Compound	Space group	Functional	Energy of mixing from InGa2As3 and AlGa2As3 in the I-4m2 structure [meV/atom]
AlInGa4As6	C222	PBE+D3(BJ)	-0.266